First-principles data

| Formula | Symmetry | Case | Functional | Remark | Result | experiment |
|---|---|---|---|---|---|---|
| CePdSb | P6<sub>3</sub>/mmc, no. 194 | - | r2SCAN | - | average DOS within approximately ±0.2 eV of the Fermi level 0.295 states/eV per atom; spin polarisation of the electronic states near the Fermi level 75.61 %; maximum local spin moment 0.979 Bohr magnetons | CePdSb (phase not stated): ordered moment 0.9 μB (for Ce, low temperature) |
| YSc<sub>4</sub> | I4/mmm, no. 139 | (110) slab, 4.7 Å thick film | HSE06 | - | average DOS within approximately ±0.2 eV of the Fermi level 1.276 states/eV per atom | - |
| CoCu<sub>2</sub>Al | R3m, no. 160 | (11-20) slab, 5.2 Å thick film | HSE06 | - | average DOS within approximately ±0.2 eV of the Fermi level 0.283 states/eV per atom; spin polarisation of the electronic states near the Fermi level -5.44 %; maximum local spin moment 1.988 Bohr magnetons | - |
| Hf<sub>4</sub>CN<sub>3</sub> | P4/mmm, no. 123 | - | r2SCAN+D3(BJ)+SOC | - | average DOS within approximately ±0.2 eV of the Fermi level 0.260 states/eV per atom | - |
| LaYBC<sub>2</sub> | I4mm, no. 107 | (100) slab, 7.5 Å thick film | PBEsol | - | average DOS within approximately ±0.2 eV of the Fermi level 0.504 states/eV per atom | - |
| Au<sub>3</sub>In<sub>5</sub>Sn | Imm2, no. 44 | (100) slab, 9.2 Å thick film | r2SCAN | doubtful | average DOS within approximately ±0.2 eV of the Fermi level 0.393 states/eV per atom | - |
| KZrTe2 | R3m | - | r2SCAN+SOC | - | average DOS within approximately ±0.2 eV of the Fermi level 0.599 states/eV per atom; average Fermi velocity 3.739 10⁵ m/s | - |
| TaNb<sub>2</sub>Ge<sub>2</sub> | P4/mbm, no. 127 | - | PBEsol | - | average DOS within approximately ±0.2 eV of the Fermi level 0.596 states/eV per atom | - |
| ScNi2B2C | I4/mmm | (100) surface, 8.4 Å film | vdW-DF3-opt2 | - | average DOS within approximately ±0.2 eV of the Fermi level 0.581 states/eV per atom | - |
| PdAuAl<sub>4</sub> | - | (101) surface slab, approximately 14 Å thick, {111} in cubic notation, with gallium replacing the outermost aluminum | r2SCAN | doubtful | average DOS within approximately ±0.2 eV of the Fermi level 0.422 states/eV per atom | - |
| Sc<sub>2</sub>Zr<sub>3</sub>Zn<sub>2</sub> | R3m, no. 160 | (11-20) slab, 4.8 Å thick film | PBEsol | doubtful: the average over energy may be far from the value at the Fermi level itself, and can even change the other way | average DOS within approximately ±0.2 eV of the Fermi level 1.271 states/eV per atom | - |
| B20 NiSi | P2<sub>1</sub>3, no. 198 | (001) slab, 4.5 Å thick film | LDA | doubtful | average DOS within approximately ±0.2 eV of the Fermi level 0.425 states/eV per atom | - |
| Pd<sub>6</sub>Cu<sub>2</sub>Ge | P-62m, no. 189 | (10-10) slab, 12.5 Å thick film | WC | - | average DOS within approximately ±0.2 eV of the Fermi level 0.465 states/eV per atom | - |
| RhPt<sub>3</sub> | P4/mmm, no. 123 | - | LDA | - | average DOS within approximately ±0.2 eV of the Fermi level 1.853 states/eV per atom; average Fermi velocity 3.323 10⁵ m/s | - |
| NiWP2 | P63/mmc | (10-10) surface, 8.6 Å film | LDA | - | average DOS within approximately ±0.2 eV of the Fermi level 0.588 states/eV per atom | - |
| RuNi2Cu2 | R-3m | (11-20) surface, 8.9 Å film | PBEsol | - | average DOS within approximately ±0.2 eV of the Fermi level 1.174 states/eV per atom | - |
| MgTi | P4/nmm, no. 129 | (101) slab, 10.9 Å thick film | r2SCAN | - | average DOS within approximately ±0.2 eV of the Fermi level 0.678 states/eV per atom | - |
| Y<sub>2</sub>GaTe | Cmcm, no. 63 | (001) slab, 6.2 Å thick film | PBEsol | - | average DOS within approximately ±0.2 eV of the Fermi level 1.032 states/eV per atom | - |
| FeSi<sub>2</sub> | P4/mmm, no. 123 | (001) slab, 10.2 Å thick film | r2SCAN+rVV10 | - | average DOS within approximately ±0.2 eV of the Fermi level 0.446 states/eV per atom | - |
| Ti<sub>3</sub>FeIr<sub>2</sub> | P4/mmm, no. 123 | - | PBEsol | - | average DOS within approximately ±0.2 eV of the Fermi level 0.772 states/eV per atom | - |
| SrNi<sub>2</sub>Si<sub>2</sub>N | I4/mmm, no. 139 | (100) slab, 3.8 Å thick film | vdW-DF2 | - | average DOS within approximately ±0.2 eV of the Fermi level 0.564 states/eV per atom | - |
| LaIrIn<sub>4</sub> | Pmma, no. 51 | (001) slab, 7.4 Å thick film | HSE06 | - | average DOS within approximately ±0.2 eV of the Fermi level 0.546 states/eV per atom | - |
| Ti4MoN4 | I4/m | (100) surface, 6.6 Å film | HSE06 | - | average DOS within approximately ±0.2 eV of the Fermi level 0.351 states/eV per atom | - |
| PtPd2Ge4 | R-3m | (11-20) surface, 5.9 Å film | PBEsol | - | average DOS within approximately ±0.2 eV of the Fermi level 0.411 states/eV per atom | - |